According to DFT-PBEsol, neutral V_Y (5-fold site) in Y8GeSe3S3 (R-3m) (30-atom simulation cell, with respect to the elemental phases) has a formation energy of 2.60 eV. According to DFT-HSE06, neutral V_Al in LuAlSi (Cmcm) (36-atom simulation cell, with respect to the elemental phases) (remark: doubtful: it includes the strain energy of another functional's geometry) has a formation energy of 1.72 eV. According to DFT-PBEsol, neutral Vac_V (site 1 of 3) in V5W11 (P4/mmm) (V-rich limit, 32-atom supercell) has a formation energy of 4.34 eV. At the DFT-PBEsol level, neutral V_O (site 2 of 2) in CuNi2GeO6 (R3) (40-atom simulation cell, with respect to the elemental phases) (remark: doubtful) shows a formation energy of 2.00 eV. According to DFT-HSE06, a neutral vanadium antisite on the Ir site (next to 8 Ir, 2 Rh and 2 V) in VIr6Rh (P4/mmm) (32-atom simulation cell, with respect to the elemental phases) (remark: doubtful: it includes the strain energy of another functional's geometry) has a formation energy of -1.27 eV. According to DFT-PBEsol, a neutral Zn-on-Sc antisite (next to 4 Al, 1 Pd and 3 Zn) in Sc4PdZnAl2 (R-3m) (32-atom cell, from the pure elements) has a formation energy of 0.82 eV. According to DFT-PBEsol, a neutral Zr vacancy in Zr2VNi3 (R-3m) (24-atom cell, from the pure elements) has a formation energy of 2.27 eV. At the DFT-r2SCAN level, neutral Ta_Hf (3-fold site) in Hf2Ta2C3 (R3m) (28-atom simulation cell, with respect to the elemental phases) shows a formation energy of 0.39 eV. At the r2SCAN+rVV10 level, neutral V_Hf (site 3 of 3) in Hf5TaRu6 (Immm) (24-atom simulation cell, with respect to the elemental phases) (remark: doubtful: it includes the strain energy of another functional's geometry) shows a formation energy of 3.67 eV. According to DFT-PBEsol, a neutral O interstitial in LiSr4Fe3O12 (Im-3m) (40-atom cell, from the pure elements) has a formation energy of 1.42 eV. At the DFT-r2SCAN level, neutral V_Ti in Ti3Cu (Pm-3n) (Ti-rich limit, 32-atom supercell) shows a formation energy of 2.30 eV. According to SevenNet-l3i5 (machine-learned potential), neutral V_Ni (site 3 of 3) in Ni3Zn (I4/mmm) (Ni-rich limit, 32-atom supercell) has a formation energy of 0.94 eV. According to DFT-r2SCAN, neutral V_Nb in TiMo2NbC4 (P-1) (32-atom simulation cell, with respect to the elemental phases) has a formation energy of 4.29 eV. At the r2SCAN+rVV10 level, neutral V_Bi in PbBi2S4 (R-3m) (28-atom simulation cell, with respect to the elemental phases) shows a formation energy of 4.08 eV. According to PET-MAD-S 1.6 (machine-learned potential), neutral V_Zn (site 5 of 5) in CdZn5S4Te2 (P3m1) (36-atom simulation cell, with respect to the elemental phases) has a formation energy of 3.89 eV. At the HSE06+D3(BJ) level, a neutral Se vacancy (site 4 of 5) in Ga6Al2Se5S3 (P3m1) (48-atom cell, from the pure elements) (remark: doubtful: it includes the strain energy of another functional's geometry) shows a formation energy of 3.20 eV.